| crystal | symmetry | functional | Bader charge of S [e] |
|---|---|---|---|
| LiIrS2 | P3m1 | r²SCAN+rVV10 | -0.73 |
| Li2Pt2S5 | #12 | r²SCAN+rVV10 | -0.59 |